Nb incorporated on the B sublattice in cubic BAs (space group F-43m, no. 216) was studied in DD-RSH-CAM (remark: less sure for a partly filled d or f shell; a charge may not be stable), where its transition level ε(−1/−2) measured from the VBM equals 1.73 eV and its transition level ε(−1/−2) measured down from the CBM equals 0.06 eV.
Interstitial S in Ta2N (space group P-31m, no. 162) (lowest-energy site, S referenced to H2S with H2 as by-product) was studied in PBEsol on rescaled r²SCAN geometries (remark: not checked against measurements; the lowest interstitial has a host atom off its site, which may take a high barrier to reach; in the undisturbed crystal it would dissolve less, bind to vacancies more strongly and perhaps move faster), where its dissolution energy neglecting zero-point vibrations equals 2.70 eV and its energy of solution corrected for zero-point vibrations using r2SCAN frequencies equals 2.65 eV.
Within LDA, Tm-doped tetragonal (P42/nmc) Hf0.5Zr0.5O2 with Tm on 12.5% of cation sites and compensating vacancies on 3.12% of O sites (stress-free, Hf14Zr14Tm4O62 SQS supercell, one configuration) (remark: not checked against measurements) is found to have a one third of the trace of the optical dielectric tensor of 5.25.
An O atom (bonded to 2 Si at 1.63 to 1.65 Å with an angle of 137°; 2.5 Å from the defect's centre; at the Si0.75Ge0.25/SiO2 interface at the channel's lower face) at interstitial H (charge -1; 1.3 Å into the amorphous SiO2 from the Si0.75Ge0.25/SiO2 interface at the channel's lower face) in a stack of HfO2/SiO2 bilayer on (001)-oriented Si0.75Ge0.25 epitaxially strained to the Si lattice was studied in HSE06 (remark: one small model of the interface; the alloy is an ordered stand-in), where its ground-state intrinsic atomic orbital charge q_IAO of O equals -0.90 e.
Within LAK on r²SCAN geometries, an In atom (bonded to 5 O; 3.86 Å from the defect) at an O vacancy (charge +2; the missing O was bonded to 1 In and 2 Ga; nearest metals In at 1.8 Å, Ga at 2.2 Å, Ga at 2.5 Å, In at 3.2 Å and Ga at 3.5 Å) in amorphous In-Ga-Zn oxide (In:Ga:Zn = 1:4:1) (remark: such values missed their lab check, which had only other elements; a learned potential made the glass; includes a lasting rearrangement of the glass) is found to have an indium-115 quadrupolar coupling C_Q of 252 MHz.
The reaction Co(C2H5)2* → Co(C2H5)2(g) at the added Co atom (originally bonded to 4 Cl) on CoCl2(10-14) with an extra CoCl2 formula unit (1.49 nm² supercell) was studied in rev-vdW-DF2//r²SCAN+rVV10 (remark: not checked against measurements; another spin state is close in energy; its electronic state is in doubt), where its etch product desorption energy equals 2.13 eV.
Within RPBE//rev-vdW-DF2, Ta(NH)Cl4* decomposition to TaCl4* and NH* over the N-terminated (10-11) facet of epsilon-TaN (remark: a bond is so stretched that an adsorbate may be little more than its pieces; the saddle has no imaginary mode on a rigid slab; the barrier may be too low, as DFT didn't follow the whole path) is found to have an activation barrier relative to the adsorbed reactant of 0.70 eV.
An O atom (bonded to 2 In and 1 Zn; to 3 In and 1 Zn without the defect; 3.93 Å from the defect) at interstitial H (charge -1; as a hydroxyl; nearest metals In at 2.4 Å, In at 2.6 Å, Zn at 2.7 Å, Zn at 2.7 Å and In at 2.8 Å) in a-InZnO (In:Zn = 2:1) was studied in LAK on r²SCAN geometries (remark: such values missed their lab check; a learned potential made the glass; it may ionize in a larger cell; metals trap two of the electrons, and in HSE06 such forms are almost never as stable as charge +1; the sign means little, as η is near 1), where its electric quadrupole coupling constant C_Q of the O-17 nucleus equals -1.03 MHz.
An O vacancy (2.0 Å into the amorphous HfO2 from the electrode's outer plane; nearest its centre are N at 0.1 Å, Ta at 1.9 Å and Hf at 2.1 Å) in a stack of amorphous HfO2 film with TaN(001) top and bottom electrodes and 4.8 × 10¹⁴ cm⁻² of extra oxygen was studied in PBEsol on r²SCAN geometries (remark: atoms' shifts narrowly missed their lab check; one small model of the interface; the stack has a lower, rebuilt form; includes a wider rearrangement of the stack; atoms move off their sites), where its defect-induced initial-state N 1s core-level shift for one atom 0.1 Å from the defect center equals -1.45 eV, its defect-induced initial-state Ta 4f core-level shift for one atom 1.9 Å from the defect center equals -0.07 eV, its defect-induced initial-state Hf 4f core-level shift for one atom 2.1 Å from the defect center equals -0.05 eV, its defect-induced initial-state Hf 4f core-level shift for one atom 2.2 Å from the defect center equals -0.29 eV, its defect-induced initial-state O 1s core-level shift for one atom 2.6 Å from the defect center equals 0.08 eV and its defect-induced initial-state N 1s core-level shift for one atom 2.7 Å from the defect center equals 0.01 eV.
Within transition-state theory with Eckart tunneling on r²SCAN-D4//ωB97X-D3(BJ), Co(CH2CHCH2)(CO)2 + N2O → CoO(CH2CHCH2)(CO)2 + N2 (O transfer, gas phase) (remark: the same calculation in ωB97M-V missed its lab check on rates; needs a change of spin, so may be far slower; another path, which needs no crossing of spins, may set the rate; a far lower saddle may exist) is found to have a log10(k_∞/cm³ molecule⁻¹ s⁻¹) at 100 °C on the triplet surface of -29.0, a log10(k_∞/cm³ molecule⁻¹ s⁻¹) at 200 °C on the triplet surface of -25.5, a log10(k_∞/cm³ molecule⁻¹ s⁻¹) at 300 °C on the triplet surface of -23.2 and a log10(k_∞/cm³ molecule⁻¹ s⁻¹) at 400 °C on the triplet surface of -21.5.
Within PW6B95-D3(BJ)//ωB97X-D3(BJ), the gas-phase ligand exchange SiHCl(CH3)2 + Al(CH3)3 → SiH(CH3)3 + Al(CH3)2Cl (remark: not checked against measurements) is found to have a ΔH‡(298 K) relative to separated reactants on the singlet surface of 68.7 kJ/mol.
Within LAK on r²SCAN geometries, an O atom (bonded to 1 In and 2 Zn; 2.69 Å from the defect) at interstitial H (charge -1; as H on metal; nearest metals Zn at 1.7 Å, In at 2.2 Å, In at 2.4 Å, Zn at 3.1 Å and In at 3.1 Å) in a-InZnO (In:Zn = 5:1) (remark: such values missed their lab check; a learned potential made the glass; usually not the lowest form at this charge; includes a lasting rearrangement of the glass) is found to have an electric quadrupole coupling constant C_Q of the O-17 nucleus of 2.75 MHz.